Simulation summary

## CdZn₃Te₄(112̄0) surface (R3m, no. 160), 6.5 Å film
PBEsol results
E_vac − E_CBM: 3.73 eV

## SrMnF₆(112̄0) surface (R3̄m, no. 166), 3.6 Å film
PBEsol results
E_vac − E_CBM: 5.44 eV